Simulation summary

Ga3AlP4 in R3m, +4.5% shear strain between [1-100] and [11-20]
functional: PET-OMat-S (machine-learned potential)
strain energy E_s: 6.819 meV atom⁻¹
shear stress component: 2.337 GPa

hexagonal-diamond Ge in P63/mmc, +2.4% biaxial strain in the (0001) plane, other dimensions held
functional: DFT-LDA
strain energy E_s: 13.81 meV atom⁻¹
mean in-plane stress σ_∥ (positive = tensile): 4.010 GPa

hexagonal lanthanum(III) oxide, -0.75% biaxial strain in the (10-10) plane
functional: DFT (PBEsol)
strain energy E_s: 0.799 meV atom⁻¹
mean in-plane stress σ_∥ (positive = tensile): -0.967 GPa

PZT 50/50 in No. 99, -1.5% biaxial strain in the (001) plane
functional: DFT-LDA
strain energy E_s: 4.188 meV atom⁻¹
mean in-plane stress σ_∥ (positive = tensile): -3.208 GPa

A15 trimolybdenum silicide in No. 223, -2% biaxial strain in the (110) plane
functional: DFT (PBEsol)
strain energy E_s: 18.13 meV atom⁻¹
mean in-plane stress σ_∥ (positive = tensile): -10.22 GPa

TaAs in P-6m2, -3% biaxial strain in the (0001) plane
functional: PET-MAD-S 1.6 (machine-learned potential)
strain energy E_s: 24.55 meV atom⁻¹
mean in-plane stress σ_∥ (positive = tensile): -8.083 GPa

GeSi3C4 in Cm, +4.5% shear strain between [001] and [010]
functional: DFT (PBEsol)
strain energy E_s: 12.55 meV atom⁻¹
shear stress component: 8.244 GPa

Ti3VWC5 in No. 160, +4.5% shear strain between [0001] and [1-100]
functional: GFN1-xTB (tight binding)
strain energy E_s: 9.780 meV atom⁻¹
shear stress component: 7.448 GPa